First-principles data

| Formula | Symmetry | Functional | Result | measured |
|---|---|---|---|---|
| YbCrTeO6 | P2_12_12, No. 18 | r²SCAN+U | density 6.97 g cm⁻³; energy relative to competing phases 13 meV atom⁻¹ | - |
| OsGe2 | C2/m | r2SCAN | density 11.82 g cm⁻³; energy relative to competing phases -11 meV atom⁻¹; E_coh 5.35 eV per atom; Fermi-level density of states 0.09 per eV per atom | density 11.9 g/cm³ (monoclinic, X-ray density) |
| silver fluoride (AgF2) | I4_1/a, No. 88 | r2SCAN | density 3.84 g cm⁻³; energy relative to competing phases 99 meV atom⁻¹; E_coh 2.77 eV per atom | AgF2 (orthorhombic, Pbca): density 5.942 g/cm³ |
| CsH4IF4 | I-42m, No. 121 | PBE | density 2.03 g cm⁻³; energy relative to competing phases 24 meV atom⁻¹; E_coh 3.14 eV per atom | - |
| BeP2O6 | I-42d, No. 122 | r2SCAN | density 2.53 g cm⁻³; energy relative to competing phases -98 meV atom⁻¹; E_coh 5.57 eV per atom | - |
| CsKZrF6 | F-43m | r2SCAN | density 3.16 g cm⁻³; energy relative to competing phases 34 meV atom⁻¹; E_coh 5.05 eV per atom | - |
| Sb2O3 | Cmme, No. 67 | PBE | density 3.60 g cm⁻³; energy relative to competing phases 30 meV atom⁻¹; E_coh 4.20 eV per atom | Sb2O3 (phase not stated): cohesive energy 4.0547 eV per atom (0 K); Sb2O3 (valentinite, Pccn): density 5.67 g/cm³ |
| sodium vanadium fluoride (Na2VF6) | P-31m, No. 162 | r²SCAN+U | density 3.10 g cm⁻³; energy relative to competing phases 19 meV atom⁻¹ | - |